Calculated properties

With r2SCAN+D3(BJ), we obtain for a two-dimensional (2D) nanosheet of monoclinic TaOI2 (C2/m) (thickness 1 layer) a cleavage energy of 0.3 J/m². Calculations on a two-dimensional (2D) nanosheet of monoclinic VSnPtSe6 (Cm) (thickness 1 layer) with rVV10 yield a cleavage energy of 0.5 J/m². Calculations on a two-dimensional (2D) nanosheet of triclinic CaSb2F12 (P-1) (2L) with r2SCAN+rVV10 yield a cleavage energy of 0.3 J/m². With rVV10, we obtain for a two-dimensional (2D) nanosheet of rhombohedral Sn3Se4 (R-3m) (2L) a cleavage energy of 0.5 J/m². Calculations on a two-dimensional (2D) nanosheet of monoclinic ordered In0.5Al0.5Cl3 (C2) (thickness 1 layer) with rVV10 yield a cleavage energy of 0.2 J/m². With HSE06+D3, we obtain for a two-dimensional (2D) nanosheet of orthorhombic scandium oxychloride (ScOCl) (Pmmn) (2L) a cleavage energy of 0.2 J/m². Calculations on a two-dimensional (2D) nanosheet of monoclinic Zr2TiSn2Se10 (C2/m) (thickness 1 layer) with r2SCAN+D3(BJ) yield a cleavage energy of 0.3 J/m². Calculations on a sheet of PtNiS4 (P2/m) (2 layers) with rev-vdW-DF2 yield a cleavage energy of 0.5 J/m².